Calculated properties

Bi3In5 (space group I4/mcm); r2SCAN+rVV10; lowest-energy plasmon 11.97 eV
BaEu2O8P2 (space group R-3m); r2SCAN+U; Curie temperature 11 K; T_ord (mean field) 22 K; Curie–Weiss temperature 22 K; width of the magnon spectrum 3.1 meV; spin-wave stiffness 2.0 meV Å²
Li5O6Os (space group C2/m); r²SCAN; Os-site V_zz 12.2 ×10²¹ V/m²; η_Q(Os) 0.01; magnitude of the Os quadrupole coupling constant 253 MHz; highest zero-field quadrupole resonance frequency of the Os nuclei 126 MHz
AlCoGa2Ir2Zr3 (space group Amm2); r²SCAN; Ir-site V_zz 40.7 ×10²¹ V/m²; η_Q(Ir) 0.16
Mn4Nb3Ti (space group P4/mmm); r²SCAN; distance to the convex hull 57 meV atom⁻¹
Al3Mn (space group Pnma); r²SCAN; E_form -0.1 eV per atom; vs experiment: Al3Mn (phase not stated): formation enthalpy = -15.3 kcal/mol, or -0.166 eV/atom (298 K)
CuFe0.25Al0.75S2 (space group I-42d), random-alloy phase; r²SCAN; mixing energy 5.9 meV atom⁻¹; interaction parameter Ω 0.125 eV per shared site; net magnetic spin moment μ_spin 0.00 μB per atom
Al3HfSc5 (space group P63/mcm); r²SCAN; Hf-site V_zz -11.8 ×10²¹ V/m²; η_Q(Hf) 0.00; magnitude of the Hf quadrupole coupling constant 959 MHz; highest zero-field quadrupole resonance frequency of the Hf nuclei 206 MHz; Al-site V_zz 0.80 ×10²¹ V/m²; η_Q(Al) 0.02